DFT results

Within SOGGA, the (100) surface of LaAg2Al2 [I4/mmm] (film 9.0 angstroms in thickness) is found to have a calculated VBM–CBM gap of 0.00 eV.
Within SOGGA, indium at the lead position (site 2 of 2) in ordered Cs1.5Rb0.5CdPb [Pm] (1 in every 8 substituted) (remark: doubtful: it includes the strain energy of another functional's geometry) is found to have a substitution energy of 0.68 eV.
Within PBEsol, manganese at the copper position (12-fold site) in Ag5Cu3 [C2/m] (1 in every 9 substituted) (remark: doubtful) is found to have an electronic density of states near the Fermi level (within about 0.4 eV) of 0.308 states/eV per atom.
A neutral vanadium antisite on the gallium site in V5Ga2C3 [R-3m] (40-atom supercell, referenced to the pure elements) was studied in MACE-MPA-0 (machine-learned potential), where its E_f equals 1.19 eV.
Within MS0, the (11-20) surface of FrZnAs [P-6m2] (10.6 Å film) is found to have an ionization energy of 3.20 eV.
V3CoNi2Si3 [P3m1] was studied in MACE-MPA-0 (machine-learned potential) (remark: without LO-TO splitting), where its highest phonon wavenumber at q = 0 (without LO–TO splitting) equals 336 cm-1.
Within HSE06, the (110) surface of Zr3Fe [P4/mmm] (film 4.5 angstroms in thickness) (remark: doubtful) is found to have a net magnetic moment μ of 0.00 Bohr magnetons per atom.
Hf3ZrC3N [Cm] was studied in PBEsol (remark: doubtful: it relaxed to a cell whose proportions differ from the given one's by over 8%), where its electronic density of states near the Fermi level (within about 0.4 eV) equals 0.173 states/eV per atom.
Within PBEsol, the (101) surface of Ca4InSb [P4/mmm] (film 17.2 angstroms in thickness) is found to have a workfunction of 2.45 eV.
Ti5Ru4Zn [P4/mmm] was studied in PET-OMat-S (machine-learned potential), where its elastic stiffness coefficient c44 equals 85.24 GPa, its isotropic Poisson ratio (VRH) equals 0.279, its longitudinal sound speed in the polycrystalline material equals 6.173 km s⁻¹, its polycrystalline transverse sound velocity equals 3.419 km s⁻¹ and its Debye temperature derived from elastic moduli equals 461.7 K.
Within r2SCAN, Zr5In [P-62m] is found to have an a-axis length of 5.547 angstrom and a unit-cell edge length c of 5.183 angstrom.
The (11-20) surface of ZnReF6 [R-3] (film 5.2 angstroms in thickness) was studied in r2SCAN, where its ⟨d_NN⟩ equals 1.929 angstrom, its film thickness t from the outermost nuclear positions equals 4.398 angstrom and its smallest interatomic separation equals 1.882 angstrom.
Within OFR2, silicon at the carbon position in Zr3CN2 [P-6m2] (1 in every 6 substituted) (remark: doubtful: it includes the strain energy of another functional's geometry) is found to have a substitution energy of 3.12 eV.
In experiments on undoped AgInS2 (chalcopyrite, I-42d), the band gap is 1.9 eV (direct, at unspecified low temperature, electroreflectance). Rhodium at the silver position in chalcopyrite AgInS2 (25% Rh substitution) was studied in HSE06, where its calculated largest spacing between adjacent energy levels near the Fermi level equals 0.612 eV, its calculated gap between the highest occupied and lowest unoccupied levels equals 0.612 eV, its total spin magnetic moment of the cell equals 2 μB and its largest on-site spin moment equals 1.476 μB.
Within r2SCAN, Ru substituting for Zn in kesterite Cu2ZnGeS4 [I-4] (1 in 4) is found to have a total spin magnetic moment of the cell of 2 μB and a largest on-site spin moment of 1.250 μB.
The (100) surface of WGeAs [C2/m] (film 12.0 angstroms in thickness) was studied in r2SCAN, where its E_surf equals 1.66 J/m^2.
Within BEEF-vdW, CoNi2Au6Ga6 [R3] is found to have an electronic density of states near the Fermi level (within about 0.4 eV) of 0.487 states/eV per atom.
Within rev-vdW-DF2, Hf3Pt2S3Se7 [P3m1] (remark: doubtful: the average over energy may be far from the value at the Fermi level itself, and can even change the other way) is found to have an electronic density of states near the Fermi level (within about 0.4 eV) of 0.145 states/eV per atom.
The (100) surface of Mg6AuZn [I4/mmm] (6.8 Å film) was studied in vdW-DF-C09, where its electronic density of states near the Fermi level (within about 0.2 eV) equals 0.377 states/eV per atom.
Within HSE06, zirconium at the calcium position in CaNi3Si2 [P6/mmm] (1 in every 6 substituted) (remark: doubtful: it includes the strain energy of another functional's geometry) is found to have a substitution energy of -0.46 eV.
Within PET-OMat-S (machine-learned potential), palladium at the rhodium position (site 2 of 5) in MoFeRh14 [P4/mmm] (1 in every 28 substituted) is found to have a substitution energy of -0.08 eV.
Indium at the germanium position (site 5 of 8) in Sn3Ge8Si3 [Cm] (1 in every 16 substituted) was studied in r2SCAN, where its substitution energy equals 0.31 eV.
V2Cu5Ni [P-4m2] was studied in SevenNet-l3i5 (machine-learned potential), where its formation enthalpy equals 0.11 eV atom⁻¹.
The (010) surface of ordered Cd0.2Zn0.8Se0.8Te0.2 [Imm2] (film 8.2 angstroms in thickness) was studied in r2SCAN, where its E_surf equals 0.36 J/m^2.